Simulation summary

formula	symmetry	system	theory	result
Y2Ni3ZnGa4	P-4m2	neutral Zn-on-Ni antisite (4-fold site), calculated in a cell of 30 atoms	DFT (r2SCAN)	density of states within about 0.4 eV of the Fermi level 0.541 states/eV per atom
TiTaMoRu	F-43m	-	r²SCAN+SOC	density of states within about 0.4 eV of the Fermi level 0.656 states/eV per atom
ReAl12	Im-3	In on the Al site, dopant: In, 2.08%	DFT-PBEsol	density of states within about 0.4 eV of the Fermi level 0.270 states/eV per atom
HfZrNb4Al8	P4/mmm	-	DFT (LDA)	density of states within about 0.4 eV of the Fermi level 0.451 states/eV per atom
RhPt4	R-3m	Pd substituting for Pt (next to 12 Pt), 1 in 28	SCAN+rVV10	density of states within about 0.4 eV of the Fermi level 1.468 states/eV per atom
Ca6MoO8	Fm-3m	neutral O vacancy (6-fold site), 30-atom cell	DFT (r2SCAN)	density of states within about 0.4 eV of the Fermi level 0.239 states/eV per atom; spin polarisation near the Fermi level 100 %; net spin moment of the cell 4 μB; largest spin moment on one atom 1.541 μB
HfZr2C3	I4/mmm	B on the C site (next to 4 Hf and 2 Zr), 1 out of 15	hybrid DFT (HSE06)	density of states within about 0.4 eV of the Fermi level 0.150 states/eV per atom
(001)-oriented SrPt2As2 surface	P21/c	13.3 Å thick film	mBEEF	density of states within about 0.4 eV of the Fermi level 0.440 states/eV per atom